Simulation summary

Co₆GeB₂ (space group Immm, No. 71), dilute-limit W incorporation by r2SCAN → ΔH_sol(W) 0.39 eV, heat of solution of tungsten at its solubility limit 0.93 eV, W impurity relaxation volume Ω_rel 6.3 Å3
B2 ruthenium monosilicide, dilute-limit W incorporation by PBEsol → ΔH_sol(W) 0.72 eV, heat of solution of tungsten at its solubility limit 0.80 eV, W impurity relaxation volume Ω_rel 2.4 Å3